DFT results

L10 CoNi [P4/mmm] by LDA (remark: doubtful: it includes the strain energy of another functional's geometry) => enthalpy of mixing ΔH_mix with respect to pure Fm-3m nickel and Fm-3m cobalt -4.370 meV/atom